First-principles data

compound	symmetry	method	formation energy per atom [eV/atom]
Si2BP	Pna21	HSE06	-0.19
P2PtSi3	P1	r2SCAN	-0.46